First-principles data

crystal; symmetry; functional; result
YAuO3; R-3c; MACE-MPA-0 (machine-learned potential); formation enthalpy -1.7 eV atom⁻¹
MoWIr4Si2; P4/mmm; PET-OMat-S (machine-learned potential); "Voigt–Reuss–Hill shear modulus 144.1 GPa; aggregate Young's modulus Y (VRH) 369.4 GPa; elastic stiffness coefficient c11 429.5 GPa; elastic stiffness coefficient c12 227.9 GPa; elastic stiffness coefficient c13 193.8 GPa; elastic stiffness coefficient c33 448.5 GPa"